Formula	Space group	System	Theory	Remark	Result
Ag2SnAsSe4	No. 1	-	DFT-HSE06	doubtful: it includes the strain energy of another functional's geometry	formation enthalpy -0.18 eV per atom
TaPtSe4	No. 164	2 + 2 superlattice	r2SCAN+D3(BJ)	-	average DOS within approximately ±0.4 eV of the Fermi level 0.313 states/eV per atom; shear modulus (VRH average) 25.51 GPa; modulus of elasticity (Hill average) 63.62 GPa; elastic constant C11 141.0 GPa; elastic constant C12 41.40 GPa; elastic constant C13 19.40 GPa
Pb3Se2I2	No. 12	-	PET-MAD-S 1.6 (machine-learned potential)	-	bulk modulus B 16 GPa
Ti3Te2Se	No. 155	-	optB88-vdW	doubtful: it includes the strain energy of another functional's geometry	formation enthalpy -0.72 eV per atom
LiCuSiS3	No. 1	2 + 2 superlattice	DFT-r2SCAN	doubtful: it includes the strain energy of another functional's geometry	formation enthalpy -0.88 eV per atom
LuIrAl2	No. 63	-	DFT-r2SCAN	-	average DOS within approximately ±0.4 eV of the Fermi level 0.492 states/eV per atom
Cu5Al	P-62m	-	DFT-r2SCAN	-	a-axis lattice constant 4.430 Å; c lattice constant 4.191 Å; density ρ 8.036 g/cm3; ⟨dNN⟩ 2.555 Å; Al–neighbour distance averaged over the 12 closest atoms 2.563 Å
ordered Mg0.5Cd0.5Te	No. 59	4 + 4 superlattice	DFT-r2SCAN	-	Mg–neighbour distance averaged over the 6 closest atoms 2.987 Å